Computed values

According to rev-vdW-DF2, the band of the antisymmetric deformation of SiH3 bonded to O (2 modes per cell) at the reacting site after the step Hf-O-H* + SiH3(NiPr2) → Hf-O-SiH3* + HNiPr2 (earlier: HfCl4 binds at O-H and loses Cl as HCl, then H2O replaces the grafted group's Cl with OH, releasing HCl (three times)) on low-cristobalite SiO2(101) (single-silanol coverage: 4.9 nm⁻²) (A_cell = 1.6 nm²) (remark: not checked against measurements; the product may have lower forms) has an integrated IR absorption intensity per cell, polarised along the surface normal of 3.0 km/mol. At the DFT-PBEsol level, the band of the Si-N stretch of NH2 bonded to Si (mixed with the motion of the slab's own bonds; 3 modes per cell) at the reacting site before the step N-H* + Hf(OMe)4 → N-Hf(OMe)3* + MeOH on β-Si3N4(0001) with 6.0 NH2/nm² and 6.0 NH/nm² (A_cell = 1.5 nm²) (remark: not checked against measurements) shows an integrated IR absorption intensity per cell, polarised along the surface normal of 50 km/mol. According to rev-vdW-DF2, the band of the bend of OH bonded to Hf (one mode per cell) at the reacting site before the step O-H* + ZnEt2 → O-ZnEt* + C2H6 on hydroxylated monoclinic HfO2(-111) with terminal and bridging OH densities of 2.3 and 2.3 nm⁻² respectively (A_cell = 1.3 nm²) (remark: not checked against measurements) has an integrated IR absorption intensity per cell, polarised along the surface normal of 24 km/mol. At the DFT-PBEsol level, the band of the Si-Si stretch of SiH2 bonded to Si (one mode per cell) at the reacting site after the step Si2H6(g) → Si2H5* + H* (at the two atoms of one dimer (bare Si and bare Ge)) on bare silicon (001) surface with a 2×1 reconstruction (A_cell = 2.4 nm²) (remark: not checked against measurements; the product may have lower forms) shows an integrated IR absorption intensity per cell, polarised along the surface normal of 1.0 km/mol. According to DFT-PBEsol, the band of the Al-N stretch of NH2 bonded to Al (mixed with the motion of the slab's own bonds; one mode per cell) at the reacting site after the step N-H* + HfCl4 → N-HfCl3* + HCl on saturated AlN(10-10) with one Al–NH2 bond per topmost Al and one N–H bond per topmost N (A_cell = 0.9 nm²) (remark: not checked against measurements; the product may have lower forms; rough, from few k-points) has an in-plane infrared intensity Ix + Iy per cell of 50 km/mol. According to r²SCAN+rVV10, the band of the torsion of OH bonded to Ge (the lower in wavenumber of 2 such; one mode per cell) at the reacting site after the step O-H* + SiMe3(NMe2) → O-SiMe3* + HNMe2 on Ge(100)-(2×1) with coadsorbed OH and H (one pair per dimer, all OH along one edge of the dimer row) (A_cell = 1.3 nm²) (remark: not checked against measurements; this method's intensities are noisy on Si and Ge, and weak ones by twofold or more; the product may have lower forms) has an integrated IR absorption intensity per cell, polarised along the surface normal of 1.3 km/mol.